r2SCAN on HSE06 geometries gives the manganese-scandium pair (MnGa–ScGa) in wurtzite GaN (charge -1, spin 5/2, about Cs symmetry, nucleus: Ga with 4 N at 1.90 to 1.96 Å, 3.19 Å from the atom with the most spin, mean of 2 alike) (remark: the isotropic part lacks core polarization; in a test radical the isotropic part was over 25% off the all-electron value) a gallium-69 contact hyperfine constant of 10.9 MHz and an anisotropic part (A∥ − a_iso)/2 of the ⁶⁹Ga hyperfine interaction of 0.55 MHz.